| crystal | space group | case | functional | remark | result |
|---|---|---|---|---|---|
| monoclinic ZrO2 | P21/c | Se on O's site, charge +3, spin 1/2, on the O site with 3 Zr at a mean 2.09 Å, about C1 symmetry, nucleus: Zr with 6 O at 2.03 to 2.33 Å and 1 Se at 2.98 Å, 2.98 Å from the atom with the most spin | r²SCAN on HSE06 geometries | this charge is never the stable one | CQ(⁹¹Zr) -54.7 MHz; Voronoi atomic spin population ρ 0.045 electrons |
| HfZrO₄ | #7 | La_Hf–Hᵢ center, polar orthorhombic phase, Hf and Zr in alternate (001) planes, charge +1, spin 1/2, about C1 symmetry, nucleus: Zr with 7 O at 2.01 to 2.35 Å, 2.11 Å from the atom with the most spin | r²SCAN on HSE06 geometries | a lower, rearranged state exists | CQ(⁹¹Zr) -15.9 MHz; Voronoi atomic spin population ρ -0.011 electrons |
| wurtzite AlN | P63mc | Zr on Al's site, charge 0, spin 1/2, about Cs symmetry, nucleus: Zr with 5 N at 2.06 to 2.74 Å, part of the defect and with the most spin | PBEsol on HSE06 geometries | not checked against measurements | CQ(⁹¹Zr) -23.2 MHz |
| monoclinic HfO2 | P21/c | Zr on Hf's site next to interstitial N, charge 0, spin 1/2, about C1 symmetry, nucleus: Zr with 7 O at 2.05 to 2.32 Å and 1 N at 2.73 Å, part of the defect, 2.73 Å from the atom with the most spin | PBEsol on HSE06 geometries | this charge is never the stable one | CQ(⁹¹Zr) -40.4 MHz; Voronoi atomic spin population ρ 0.010 electrons |
| hexagonal La2O3 | P-3m1 | F on O's site next to Zr on La's site, charge +1, spin 1/2, on the O site with 6 La at a mean 2.73 Å, about C1 symmetry, nucleus: Zr with 5 O at 2.06 to 2.16 Å, part of the defect and with the most spin | HSE06 | not checked against measurements | CQ(⁹¹Zr) -68.9 MHz; quadrupolar asymmetry parameter ηQ 0.49 |
| alpha-quartz SiO₂ | - | Ga_Si–Zr_Si center, charge 0, spin 1/2, about C1 symmetry, nucleus: Zr with 4 O at 1.90 to 2.05 Å, part of the defect, 2.05 Å from the atom with the most spin | HSE06 | HSE06, which gave the structure, may spread the hole too far | CQ(⁹¹Zr) 21.5 MHz; quadrupolar asymmetry parameter ηQ 0.64; Voronoi atomic spin population ρ -0.006 electrons; Ns↑ − Ns↓ in the atom's PAW sphere -0.001 electrons; site-projected net spin of p character (PAW sphere) 0.002 electrons; d-orbital spin population in the atom's PAW sphere -0.010 electrons |